Simulation summary

Task: estimate the r²SCAN+rVV10 with HSE06 band edges result for C2/m ZnV2O6(10-1) on Fm-3m CaF2(110).
Answer: valence band offset of ZnV$_2$O$_6$ with respect to CaF$_2$ 2.19 eV and conduction band offset of ZnV$_2$O$_6$ with respect to CaF$_2$ -3.72 eV

Task: estimate the r²SCAN+rVV10 with HSE06 band edges result for KInTe$_2$(211) on SnO$_2$(101).
Answer: valence band offset of KInTe$_2$ with respect to SnO$_2$ 2.45 eV and conduction band offset of KInTe$_2$ with respect to SnO$_2$ 1.20 eV

Task: estimate the r²SCAN+rVV10 with HSE06 band edges result for P21/m HfS3(001) on C2/c LuNbO4(010).
Answer: valence band offset of HfS$_3$ with respect to LuNbO$_4$ 1.69 eV and conduction band offset of HfS$_3$ with respect to LuNbO$_4$ -1.58 eV

Q: What does r²SCAN+rVV10 with HSE06 band edges give for LaSeF(10-10) on PrN(100) (remark: 4f levels left out)?
A: The valence band offset of LaSeF with respect to PrN is -1.75 eV and the conduction band offset of LaSeF with respect to PrN is 0.284 eV.